Calculated properties

GdMgPd₂ (No. 225)
functional: r2SCAN
bulk modulus: 94 GPa

Cs₂AgBiBr₆ (No. 123)
functional: HSEsol
calculated band gap: 0.81 eV
lab value: Cs2AgBiBr6 (double perovskite, Fm-3m): band gap = 2.19 eV

trirutile FeTa₂O₆
functional: PBE
net moment: 0.00 μB per atom

Lu₂NiCoO₆ (No. 14)
functional: r2SCAN+U
largest atomic moment: 1.57 μB
magnetisation: 0.34 T
lead of parallel spins over the best other order: 28 meV per magnetic atom